Computed values

Q: What does r2SCAN-L give for FePt3B2 (Fmm2)?
A: The average DOS within approximately ±0.2 eV of the Fermi level is 0.600 states/eV per atom, the spin polarization near the Fermi level is -36.71 % and the largest local magnetic moment (spin contribution) is 2.728 μ_B.

Q: What does LDA give for half-Heusler LuNiSb (F-43m) (at 4 GPa)?
A: The computed band-gap energy is 0.24 eV.

Q: What does r2SCAN give for Sn$_3$AsO$_4$F$_3$ (R3, #146) (with the lattice vectors of Sn$_3$PO$_4$F$_3$) (remark: without LO-TO splitting)?
A: The maximum zone-center phonon frequency (no LO-TO splitting) is 852 cm^-1.

Task: estimate the PBEsol result for NaAlSiSe4 (I-4).
Answer: C13 17.97 GPa, C33 24.07 GPa, C44 16.49 GPa, Poisson's ratio (Voigt–Reuss–Hill average) 0.278, longitudinal wave speed c$_L$ in a polycrystal 3.244 km s⁻¹ and transverse sound velocity v$_t$ of the polycrystalline aggregate 1.798 km s⁻¹

Q: What does PBEsol give for MgBeZn4Se6 (P3m1)?
A: The computed minimum vertical band gap is 1.552 eV.

Q: What does PBEsol give for Ir2AuZn3 (Cmmm)?
A: The min. optical phonon freq. at Γ (imag. as negative) is 63.63 cm^-1.

Q: What does PBEsol give for CaZnO$_2$ (Pnma, #62)?
A: The mean electronic dielectric constant ε$_∞$ is 4.473, the κ$_l$,avg (300 K) is 3.127 W/m·K, the average lattice thermal conductivity of the isotopically pure crystal at 300 K is 3.157 W/m·K and the static refractive index n(0) averaged over directions is 2.115.

Task: estimate the WC result for ordered Mg$_{0.5}$Zn$_{0.5}$O (I4$_1$/amd, #141) (ε_[001] = -1.6%, uniaxial).
Answer: strain energy E$_s$ 1.535 meV/atom and uniaxial tensile stress (negative in compression) -3.313 GPa

Task: estimate the r2SCAN result for MgPtNiZn (I$\bar{4}$m2, #119).
Answer: intrinsic resistivity at 300 K 4.9 μΩ-cm

Task: estimate the PBEsol result for CaZnAgSi2 (I-4m2).
Answer: intrinsic resistivity at 300 K 11.5 μΩ-cm

Task: estimate the OFR2 result for ScRhCuMg (F$\bar{4}$3m, #216).
Answer: heat of formation -0.46 eV/atom

Task: estimate the PBEsol result for ordered Mg$_{0.2}$Zn$_{0.8}$O (I4/mmm, #139) ((100) plane strained biaxially by +0.75%) (remark: without LO-TO splitting).
Answer: maximum zone-center phonon frequency (no LO-TO splitting) 540 cm^-1